First-principles data

Within band alignment (HSE06, as a correction to r²SCAN+U+rVV10), the (001) surface of NiUO4 (space group Imma) is found to have an E_CBM − E_CBM(InP) for the most stable facet in HSE06 of -0.26 eV and a hole barrier height Φ_h from InP (HSE06, most stable facet) of 2.05 eV.